[r2SCAN] C15 TaCo2 [Fd-3m]: DOS near EF (about ±0.4 eV) = 1.010 states/eV per atom, spin polarisation near the Fermi level = 5.00 %, maximum site-projected spin moment = 1.459 μ_B